Calculated properties

compound; space group; case; theory; remark; result; experiment
monoclinic Bi₂Ge₂S₇; C2/m; -; r²SCAN; -; calculated smallest direct gap 0.906 eV; -
orthorhombic AlGa₃PAs₃; Pmm2; uniaxially strained by -3% along [100]; HSE; -; "calculated smallest direct gap 1.727 eV; energy relative to the unstrained cell 8.665 meV/atom; uniaxial stress, positive in tension -4.114 GPa"; -
orthorhombic Al₄PAs₃; Amm2; -; HSE; -; calculated smallest direct gap 2.202 eV; -
C3I3N3; R-3c; -; r2SCAN+D3(BJ); -; calculated smallest direct gap 2.922 eV; -
monoclinic C₅H₃Cl₂HgI₂As; C2/c; -; HSE06+D3(BJ); -; calculated smallest direct gap 3.135 eV; -
tetragonal Zr₂LaNaO₆; P4/mmm; -; GGA-PBEsol; -; calculated smallest direct gap 3.279 eV; -
Ga4AlAs3Sb2; Imm2; +0.75% biaxial strain in the (100) plane; HSE; -; "calculated smallest direct gap 0.882 eV; energy relative to the unstrained cell 1.220 meV/atom; mean in-plane stress, positive in tension 1.057 GPa"; -
triclinic CuAg₂AsO₄; P1; -; HSE; -; calculated smallest direct gap 1.621 eV; -
monoclinic Bi₃SbSeTe₅; Pm; biaxially strained by +0.5% in the (001) plane; HSE06+D3; -; "calculated smallest direct gap 0.552 eV; energy relative to the unstrained cell 0.348 meV/atom; mean in-plane stress, positive in tension 0.353 GPa"; -
triclinic C₁₇Fe₅PdO₁₆; P1̄; -; HISS; -; calculated smallest direct gap 2.689 eV; -
monoclinic TiZrHf₂Se₈; P2; -; r2SCAN+rVV10; -; calculated smallest direct gap 0.530 eV; -
cubic GaFeMnMo; F4̄3m; -; HSE12; doubtful; calculated smallest direct gap 0.743 eV; -
cubic Kr; Im3̄m; -; TASK; -; calculated smallest direct gap 11.44 eV; Kr (solid, Fm-3m): band gap 11.7 eV (from Wannier series limit, n=2 and 3 lines, optical exciton series)
Zn2P2O7; P21/c; -; HSE; -; calculated smallest direct gap 6.453 eV; -
trigonal PbSbAsO₆; P312; -; DD-RSH-CAM; -; calculated smallest direct gap 4.853 eV; -
trigonal MgSr₂Te₃; P3̄m1; -; TASK; -; calculated smallest direct gap 3.778 eV; -
cubic Cs₃AsS₄; I4̄3m; -; MN12-SX; -; "calculated smallest direct gap 3.133 eV; hole mass (harmonic mean over directions) 2.449 m_e"; -
orthorhombic AlScTe₃; Cmc2₁; -; TASK; -; calculated smallest direct gap 1.511 eV; -
tetragonal ZrBa₂S₂Te₂; I4/mmm; uniaxially strained by -1.5% along [001]; HSE; -; "calculated smallest direct gap 0.577 eV; energy relative to the unstrained cell 1.597 meV/atom; uniaxial stress, positive in tension -1.169 GPa"; -
In2SeS; P-6m2; -; r2SCAN+D3(BJ); -; calculated smallest direct gap 1.002 eV; -
trigonal ZrSe₂O₆; P3̄m1; biaxially strained by +3% in the (0001) plane; HSE06+D3; doubtful: it relaxed to a cell whose proportions differ from the given one's by over 8%; "calculated smallest direct gap 5.424 eV; hole mass (harmonic mean over directions) 1.682 m_e; energy relative to the unstrained cell 15.94 meV/atom; mean in-plane stress, positive in tension 5.116 GPa"; -
monoclinic Sn₂ZrS₄Se₂; Cm; uniaxially strained by +0.8% along [010]; CAM-B3LYP; -; calculated smallest direct gap 4.495 eV; -
orthorhombic ScLaO₂Se; Cmcm; uniaxially strained by +1.2% along [100]; HSEsol; -; calculated smallest direct gap 3.094 eV; -
C30H18; C2/c; -; r2SCAN+D4; -; calculated smallest direct gap 1.390 eV; -